HSE predicts that a Si dangling bond (backed by three C) with N in place of the Si near the interface of SiO2 on the polar faces of 4H-SiC (0.8 Å into the 4H-SiC from interface 1, the Si face, (0001), of 4H-SiC against SiO2) (remark: one site in one model; not checked against measurements) has a passivation reaction energy (negative if exothermic) exchanging atoms with N2 molecules and Si (Fermi level at mid-gap of 4H-SiC) of 3.11 eV.